First-principles data

Compound & Symmetry & Method & Remark & ΔH$_{mix}$ relative to Cs$_{3}$AgF$_{4}$ (Immm) and Rb$_{3}$AgF$_{4}$ (Immm) [meV/atom] \\
\hline
Cs$_{2}$RbAgF$_{4}$ & Immm, No. 71 & DFT (r2SCAN) & doubtful: the cell and its end members may not have kept one structure & 18.35 \\